First-principles data

Compound; Symmetry; Method; Density of states at the Fermi level [per eV per atom]
Zr2HfAs3; Immm, #71; r2SCAN; 0.46
AlMo14W; P4/mmm, #123; r2SCAN; 0.48
V5Cr; Cmmm; r2SCAN; 1.30
Ir2TiHf; Cmcm, #63; r2SCAN; 0.60
GaAu8Cu6; R-3, #148; r2SCAN; 0.29
Au2FeZr6; P-62m, #189; r2SCAN; 1.04
AlPtMgLi; F-43m, #216; r2SCAN; 0.31
Fe8Mn4GeSi3; R-3m, #166; r2SCAN; 0.54
Al2AgPd8; Immm, #71; r2SCAN; 0.42
IrRu2; C2/m, #12; r2SCAN; 0.77
Bi2Sc4N; I4/mmm, #139; r2SCAN; 0.63
ZnPdLa2; P2_1/m, #11; r2SCAN; 0.81
VCeOSe2; C2/m, #12; r2SCAN; 0.76
MnCoRuSn; F-43m; r2SCAN; 0.31
Ga2Ru2BaC; P4/mmm, #123; r2SCAN; 0.26
PdW2Ta3; P4/mmm, #123; r2SCAN; 0.85
La3IrGe3; C2/m; r2SCAN; 0.64
Sn4Sr3Sb; I4/mcm, #140; r2SCAN; 0.54
Al4Zn3MgSr2; P-4m2, #115; r2SCAN; 0.42
Ir2Ta2Ca; I4/mmm, #139; r2SCAN; 0.54
Ga9Ni2Y3; Immm, #71; r2SCAN; 0.30
Ga4Cu5Ca2; Fmmm, #69; r2SCAN; 0.37
AlZn6AuBa2; C2/m, #12; r2SCAN; 0.41
manganese monogermanide (MnGe); C2/m, #12; r2SCAN; 0.33